Calculated properties

| Crystal | Space group | System | measured | Functional | Remark | Result |
|---|---|---|---|---|---|---|
| BaIrGe (barium iridium germanide) | P4/nmm, tetragonal | (100) slab, 10.5 Å thick film | - | LDA | - | DOS within ~0.2 eV of EF 0.585 states/eV per atom |
| AlGa3P2As2 | P-1 | - | - | LDA | doubtful: it includes the strain energy of another functional's geometry | E_f -0.22 eV atom⁻¹ |
| Cu2SnS3 | - | (010) film, about 11 Å thick (on the ordered crystal's own axes), with Te for the outermost S | - | rev-vdW-DF2 | - | DOS within ~0.2 eV of EF 0.161 states/eV per atom |
| BaAl₂Ti₂O₈ (barium aluminum titanium oxide) | P-3, trigonal | (10-11) slab, 8.2 Å thick film | - | HSEsol+SOC | - | calculated lowest direct band-gap energy E_dir 5.756 eV |
| Zr₂Ta₂WC₅ (zirconium tantalum tungsten carbide) | Cm, monoclinic | - | - | HSE06 | - | DOS within ~0.4 eV of EF 0.231 states/eV per atom |
| Ag₂CuAsSe₄ | C2, monoclinic | - | - | r2SCAN | - | atomic volume 24.3 Å³/atom |
| CoPdAs₆ (cobalt palladium arsenide) | C2/m, monoclinic | neutral arsenic monovacancy (site 2 of 4), 32-atom supercell, referenced to the pure elements | - | HSE06 | doubtful: it includes the strain energy of another functional's geometry | E_form 2.05 eV |
| Be₄SeO₇ | R3, rhombohedral | - | - | AK13 | doubtful | average electron effective mass 3.07 mₑ |
| BaZnTiSe4 | P4/nbm | (100) surface, 12.2 Å film | - | HSE06 | - | ionization potential 6.37 eV |
| iron (Fe) | P6/mmm, hexagonal | (10-10) slab, 7.8 Å thick film | Fe (δ, Im-3m): mean surface energy = 2.22 J/m² (high temperature, printed temperature unit doubtful) | r2SCAN | doubtful | surface energy 2.37 J/m² |
| Mn₃GeC | Pm-3m, cubic | tin atom occupying a germanium lattice site, 1 out of 7 | - | PBEsol | - | DOS within ~0.4 eV of EF 0.755 states/eV per atom; spin polarization near the Fermi level -27.36 %; total spin magnetic moment of the cell 19.73 μ_B; largest atomic spin magnetic moment 0.917 μ_B |
| Nb₂CoSi₂ (niobium cobalt silicide) | C2/m, monoclinic | - | - | r2SCAN | - | lattice parameter a 9.686 Å; b 3.658 Å; c lattice constant 9.089 Å; density 7.091 g/cm³; mean nearest-neighbor separation 2.375 Å; β angle of the conventional unit cell 118.9 deg |